DFT results

At the hybrid DFT (HSE06) level, Sn3As4 in I-43d shows a volume of 27.5 Å³/atom.